one Cd atom on an ideal, vacancy-free GaS ML membrane (freestanding), adsorption site, 64-atom periodic sheet; r²SCAN+rVV10; HOMO energy referenced to vacuum at the atom-bearing face -5.64 eV; LUMO energy relative to the vacuum level on the atom's side -3.74 eV
Hf adatom on free-standing single-layer hexagonal BN with a four-atom vacancy (one N plus its three nearest neighbours) and 6 O-substituted rim atoms, adsorption site, 68-atom periodic sheet; HSE06+rVV10 on r²SCAN+rVV10 geometries; HOMO energy referenced to vacuum at the atom-bearing face -2.94 eV; LUMO energy relative to the vacuum level on the atom's side -1.39 eV